First-principles data

## attack of aqueous F⁻, accompanied by NH₄⁺, on SiGe (modeled by the GeH₃-SiH₃ cluster) with rupture of the Ge–Si bond, 3 extra explicit H2O, [preassociated etchant] = 1 M, direct route, no adduct
LC-ωPBE-D3(BJ)/SMD//B3LYP-D4 results
remark: this method missed its lab check; no saddle was found, so a constrained structure stands in for it
relative Gibbs free energy of TS1 (Ge-F bond making, Ge-Si bond breaking, 25 °C, separated reactants = 0): 175.1 kJ/mol
ΔG_TS2 relative to the free reactants (Ge-O bond forming, T = 25 °C): 181.0 kJ/mol